Computed values

When LiCoMnO4 (space group No. 74) is calculated with r2SCAN, the noncollinear (NCL) energy gain ΔE vs. the lowest collinear (CL) state is 0.0 meV per magnetic atom, the energy gain of noncollinear order at fixed geometry is 0.0 meV per magnetic atom, the energy gain of noncoplanar order over the lowest coplanar or collinear state is 0.0 meV per magnetic atom, the E(trial's own order) − E(lowest order found, collinear or not) is 0.0 meV per magnetic atom, the net moment per magnetic atom from an unconstrained noncollinear calculation is 0.00 μ_B and the net magnetization μ₀M with unconstrained spin directions is 0.00 T. We ran r²SCAN+U on Ca8Fe5Al3O20 (space group No. 1) and found that its mean atomic volume is 11.9 Å³/atom. We ran the Bethe-Salpeter equation for an X-ray absorption spectrum (on r²SCAN's bands) on CuAlP2S6 (space group No. 146) (remark: at one of S's 2 sites) and found that its BSE absorption cross-section at the first S K-edge peak is 0.31 Mb. We ran AMSET (on r²SCAN's bands) on forsterite (Mg2SiO4) and found that its electron drift mobility in the photodiode is 122.4 cm² V⁻¹ s⁻¹ and its μp in the photodiode is 8.6 cm² V⁻¹ s⁻¹.